Compound & Space group & System & Theory & Remark & Result \\
\hline
SrGaSiH & P3m1 & Ge substituting for Ga, 1 in 9 & SevenNet-0 (machine-learned potential) & - & substitution energy 0.32 eV \\
AgPdPt$_{2}$Sc$_{4}$ & R$\bar{3}$m, No. 166 & - & HISS & - & D(E) averaged from about 0.4 eV below to about 0.4 eV above E$_{F}$ 0.462 states/eV per atom \\
CaPd$_{3}$S$_{4}$ & Pm$\bar{3}$n, No. 223 & Va$_\text{Pd}^{×}$, cell size N$_{atoms}$ = 32 & hybrid DFT (HSE06) & - & calculated largest energy gap near the Fermi level 0.358 eV; calculated energy of the lowest unoccupied state relative to the highest occupied state 0.000 eV \\
Mg$_{2}$Sc$_{2}$Zr & - & (001) thin film, around 11 Å in thickness, indices relative to the ordered structure's axes, outermost Mg exchanged for Li & DFT (r2SCAN) & - & D(E) averaged from about 0.2 eV below to about 0.2 eV above E$_{F}$ 1.019 states/eV per atom \\
Se$_{4}$SnZr & Cmc2$_{1}$, No. 36 & freestanding sheet, thickness of 3 layers & DFT (LDA) & - & hole eff. mass (directional harmonic avg.) 0.422 m_0 \\
Sn5S8Se2 & C2/m & sheet, 1 layer & r2SCAN+D3(BJ) & - & E$_{vac}$ − E$_{CBM}$ 5.17 eV \\
PtSSn & Pca2$_{1}$, No. 29 & - & SevenNet-0 (machine-learned potential) & - & average volume per atom 19.8 A^3/atom \\
Ba$_{3}$CaF$_{8}$O$_{6}$W$_{2}$ & P1, No. 1 & - & DFT-PBEsol & doubtful: the cell and its end members may not have kept one structure & ΔH$_{mix}$ relative to Ba$_{2}$WO$_{3}$F$_{4}$ (Cc) and Ca$_{2}$WO$_{3}$F$_{4}$ (Cc) 8.733 meV atom⁻¹ \\
Ba$_{3}$P$_{4}$Zn$_{2}$ & C2/m, No. 12 & - & DFT-PBEsol & - & bulk elastic modulus 51 GPa \\
ordered BaS$_{0.25}$Se$_{0.75}$(11$\bar{2}$0) slab & R$\bar{3}$m, No. 166 & 6.9 Å thick & DFT (LDA) & doubtful: it includes the strain energy of another functional's geometry & E$_{surf}$ 0.86 J m⁻² \\
CuIr$_{2}$Ta(100) slab & I4/mmm, No. 139 & 4.0 Å thick & r2SCAN+SOC & - & D(E) averaged from about 0.2 eV below to about 0.2 eV above E$_{F}$ 0.821 states/eV per atom \\
CGa$_{6}$Ta$_{10}$ & P$\bar{3}$1m, No. 162 & Pb$_\text{Ga}$, 1 out of 12 & MACE-MPA-0 (machine-learned potential) & - & substitution energy 2.42 eV \\
NiSi & - & (001) film, about 8 Å thick & DFT (r2SCAN) & - & calculated VBM–CBM gap 0.00 eV \\
Sr2MnO3F & P4/nmm & (100) surface, 7.6 Å film & hybrid DFT (HSE06) & not the ground state; doubtful: it includes the strain energy of another functional's geometry & E$_{surf}$ 0.64 J m⁻² \\
STeW & P6$_{3}$mc, No. 186 & freestanding sheet, 1 monolayer & optB88-vdW & doubtful & E$_{vac}$ − E$_{CBM}$ 3.25 eV \\
ordered Hf$_{0.5}$Zr$_{2.5}$Ru$_{2}$ & P4/mmm, No. 123 & - & MACE-MPA-0 (machine-learned potential) & - & formation energy per atom -0.50 eV per atom \\